DFT results

- SrAg2GaSi (I4mm): DFT-r2SCAN (remark: without LO-TO splitting) top zone-centre optical mode 293 cm-1
- RuPtNi2 (I-4m2): DFT-PBEsol (remark: without LO-TO splitting) top zone-centre optical mode 254 cm-1
- TiCoNi4Al4 (Cm): EAM (force field) (remark: without LO-TO splitting) top zone-centre optical mode 308 cm-1
- Fe6Co (R-3): MACE-MPA-0 (machine-learned potential) (remark: without LO-TO splitting) top zone-centre optical mode 258 cm-1
- Ti4NiGaN2 (P-6m2): PET-OMat-S (machine-learned potential) (remark: without LO-TO splitting) top zone-centre optical mode 585 cm-1
- TiMo6 (Fmmm): MACE-MPA-0 (machine-learned potential) (remark: without LO-TO splitting) top zone-centre optical mode 228 cm-1
- Bi2Sb4S4Te5 (Cm): PET-MAD-S 1.6+D3(BJ) (machine-learned potential) (remark: without LO-TO splitting) top zone-centre optical mode 261 cm-1
- InBiO4 (Cmmm): MACE-MPA-0 (machine-learned potential) (remark: without LO-TO splitting) top zone-centre optical mode 595 cm-1
- ScTiCo2 (P4/mmm): DFT-PBEsol (remark: without LO-TO splitting) top zone-centre optical mode 316 cm-1
- SrMnIrP2 (I-4m2): DFT-PBEsol (remark: without LO-TO splitting) top zone-centre optical mode 407 cm-1
- SrAg2In5 (Immm): DFT-PBEsol (remark: without LO-TO splitting) top zone-centre optical mode 164 cm-1
- Ca4PtAu (C2/c): DFT-PBEsol (remark: without LO-TO splitting) top zone-centre optical mode 234 cm-1
- Ta4Rh5 (I4/mmm): DFT-PBEsol (remark: without LO-TO splitting) top zone-centre optical mode 222 cm-1
- ScHfCu (P4/nmm): N12 (remark: without LO-TO splitting) top zone-centre optical mode 213 cm-1
- V3Ga2 (P4/mbm): DFT-PBEsol (remark: without LO-TO splitting) top zone-centre optical mode 372 cm-1
- Hf2TiGa2 (P4/mbm): DFT-PBEsol (remark: without LO-TO splitting) top zone-centre optical mode 259 cm-1
- ordered Hf1.5Zr0.5Co (Pmc2_1): PET-OMat-S (machine-learned potential) (remark: without LO-TO splitting) top zone-centre optical mode 228 cm-1
- YAuBi2 (P4/nmm): PET-OMat-S (machine-learned potential) (remark: without LO-TO splitting) top zone-centre optical mode 121 cm-1
- LaZrAs (P4/nmm): PET-MAD-S 1.6 (machine-learned potential) (remark: without LO-TO splitting) top zone-centre optical mode 229 cm-1
- Ta5Ru3 (P4/mmm): DFT-PBEsol (remark: without LO-TO splitting) top zone-centre optical mode 194 cm-1
- InAl4P2As3 (Cm): PET-OMat-S (machine-learned potential) (remark: without LO-TO splitting) top zone-centre optical mode 418 cm-1
- TiSnS3Se (Imm2): PET-OMat-S (machine-learned potential) (remark: without LO-TO splitting) top zone-centre optical mode 333 cm-1
- Ti2NbAl5 (I4/mmm): PET-OMat-S (machine-learned potential) (remark: without LO-TO splitting) top zone-centre optical mode 326 cm-1
- Cd2Zn3S2Se3 (R3m): PET-OMAD-S (machine-learned potential) (remark: without LO-TO splitting) top zone-centre optical mode 321 cm-1